Calculated properties

Crystal	Space group	Functional	Result
hexagonal Ag3Ga	P-6m2	r2SCAN	absorptive part of the interband relative permittivity at 3 eV 5.8; absorptive part of the interband relative permittivity at 5 eV 3.7
RhTeS2	R-3m	r2SCAN	V_zz at the Rh nucleus 4.07 ×10²¹ V/m²; EFG asymmetry (Rh) 0.00; V_zz at the Te nucleus 67.0 ×10²¹ V/m²; EFG asymmetry (Te) 0.00; V_zz at the S nucleus 3.49 ×10²¹ V/m²; EFG asymmetry (S) 0.00
monoclinic La3Y2NpN6	C2/m	r2SCAN	Fermi-level DOS including spin-orbit effects 0.19 per eV per atom
tetragonal La2Ir3PtSi4	P-4m2	r2SCAN	formation energy per atom -1.09 eV per atom
orthorhombic LiCrVO4	Imma	r2SCAN+U	effective mass of electrons 4.10 mₑ
La3Pd4Ge4	Immm	r2SCAN	volume-normalised absorption cross-section of a small spherical particle in water over 400–700 nm 19 μm²/μm³; volume-normalised absorption cross-section of a small spherical particle in water over 700–1350 nm 8.3 μm²/μm³
La3ThN4	Cmmm	r2SCAN	lightness in the CIE L*a*b* color space 51; CIELAB a* -3; colour coordinate b* -2; CIELAB chroma C* 4
RhPdSn4	P4/mmm	r2SCAN	bulk resistivity times mean free path along the axis where the product is largest 15.1 ×10⁻¹⁶ Ω m²
Ag6Si2O7	P2/c	HSE06	theoretical band-gap energy 1.45 eV
tetragonal AgCuF4	I4/mcm	r2SCAN with spin–orbit coupling	spin splitting of the valence band 0.00 meV; valence-band spin-splitting strength α_v 0.00 eV Å; conduction band spin-splitting energy 0.00 meV; conduction-band spin-splitting coefficient α 0.00 eV Å
monoclinic Na2GaAs2	C2/m	r2SCAN	lightness in the CIE L*a*b* color space 65; CIELAB a* -2; colour coordinate b* -4; CIELAB chroma C* 4
VB3	Amm2	r2SCAN	absorptive part of the interband relative permittivity at 3 eV 14; absorptive part of the interband relative permittivity at 5 eV 9.0
cubic Fr2RbFeF6	Fm-3m	r2SCAN+U	Weiss temperature -1.0 K
monoclinic EuLu2F8	C2/m	r2SCAN	theoretical smallest direct band-gap energy E_g,dir 1.59 eV
rhombohedral Sr3Gd4O9	R3	r2SCAN	pressure coefficient of the band gap dE_g/dP 13.6 meV/GPa; theoretical V(dE_g/dV) -1.54 eV; theoretical direct-gap volume deformation potential a_V -1.85 eV; logarithmic volume derivative of the magnetic moment 0.02; inverse volume compressibility 113 GPa
Pd5Sb2Se2	C2/m	HSE06	theoretical band gap with SOC 0.00 eV
monoclinic Ca2N2I	C2/c	r2SCAN	nitrogen 2p occupation number per atom 4.0; occupied N 2p band centre relative to the VBM -4.61 eV; iodine 5p occupation number per atom 5.7; occupied I 5p band centre relative to the VBM -4.28 eV
Fe9ZnGe2	I4/mmm	r2SCAN	germanium 4p occupation number per atom 3.4; Ge 4p-band center vs. E_F (occupied states) -4.62 eV
orthorhombic SrPd4As2	Cmmm	r2SCAN	palladium 4d occupation number per atom 9.3; Pd 4d-band center vs. E_F (occupied states) -2.90 eV; arsenic 4s occupation number per atom 1.6; As 4s-band center vs. E_F (occupied states) -11.76 eV; arsenic 4p occupation number per atom 3.7; As 4p-band center vs. E_F (occupied states) -4.06 eV
monoclinic C2H9Cl2NNiO4	P2_1	r2SCAN+U+rVV10	effective mass of electrons 26.00 mₑ
AuInS2	Pccm	r2SCAN+rVV10	gold 5d occupation number per atom 9.6; occupied Au 5d band centre relative to the VBM -2.95 eV; indium 5s occupation number per atom 1.0; occupied In 5s band centre relative to the VBM -6.33 eV; indium 5p occupation number per atom 1.5; sulfur 3p occupation number per atom 4.6
CsMgAuSe2	Cmme	HSE06	theoretical band-gap energy 2.96 eV
triclinic C4H10Sb	P-1	r2SCAN+rVV10	volume per atom 9.7 Å3/atom
triclinic BC9N2Br2Cl5F2	P-1	r2SCAN+rVV10	formation energy per atom -0.41 eV per atom
KBiSnS3	P21/m	r2SCAN+rVV10	potassium 3p occupation number per atom 6.0; occupied K 3p band centre relative to the VBM -13.52 eV; bismuth 6s occupation number per atom 2.0; occupied Bi 6s band centre relative to the VBM -9.78 eV; bismuth 6p occupation number per atom 2.2; tin 5s occupation number per atom 1.8
BaSr2LaIr	P4/mmm	r2SCAN	magnetic moment 0.00 Bohr magnetons per atom
tetragonal La2Pd3AuGe4	P-4m2	r2SCAN	volume-normalised absorption cross-section of a small spherical particle in water over 400–700 nm 23 μm²/μm³; volume-normalised absorption cross-section of a small spherical particle in water over 700–1350 nm 7.0 μm²/μm³
tetragonal Hf4Ru3Rh	I4/mmm	r2SCAN	theoretical band gap with SOC 0.00 eV
Sr2Ag(AsO4)2	C2/m	r2SCAN	hole effective mass along [010] 2.3 mₑ; m_h at 2° to [100] 3.4 mₑ; hole effective mass at 2° from the normal to the ab plane 41 mₑ
tetragonal Sr2RhPt3Zn4	P-4m2	r2SCAN	bulk resistivity times mean free path along the axis where the product is largest 38.8 ×10⁻¹⁶ Ω m²
tetragonal BaMg2Sb2	I4/mmm	r2SCAN+rVV10 shifted to the HSE06 gap	long-wavelength index of refraction 3.22; high-frequency relative permittivity 10.4; real part of the complex refractive index at 589 nm 4.10; double refraction at long wavelengths 0.289; Δn at 589 nm 1.353; absorption threshold for vertical transitions at α = 1 μm⁻¹ 1.55 eV
triclinic C16H16CuN2O10	P-1	r2SCAN+rVV10	VB effective density of states at room temperature 5.8e+20 cm^-3; energy separation to the next valence band of the same spin 0.50 eV; energy spacing ΔE between the α- and β-spin valence-band tops 0.35 eV